Simulation summary

With HSE06@PBE, we obtain for PbSb2O6-type CaSb2O6 in P-31m ((0001) biaxial strain, ε∥ = -4.5%, ε⊥ = 0) a computed E_gap of 5.6 eV. Experimentally, unstrained CaSb2O6 (layered structure, P-31m) has a band gap of 3.6 eV.